Crystal; Space group; Method; Remark; Result
R-3c GaF3(10-14) on P-4m2 AlInAs2(112) [zincblende (110)]; -; r²SCAN+rVV10; -; "W_sep 1.12 J m-2; shortest interfacial contact distance 1.76 Å; interface dipole 2.24 eV"
Ta₃Ti; Immm, orthorhombic; r2SCAN; -; "shear modulus G 46 GPa; E-modulus 126 GPa"
monoclinic LiTa₃O₈(110)/orthorhombic Y₃TaO₇(100) interface; -; r²SCAN+rVV10; -; "W_sep 1.73 J m-2; shortest interfacial contact distance 1.86 Å; interface dipole 2.47 eV"
Fd-3m YNi2(100) on Pmc21 AlGaN2(010) [wurtzite (10-10)]; -; r²SCAN+rVV10; this method failed a lab check: work of separation; W_sep 2.93 J m-2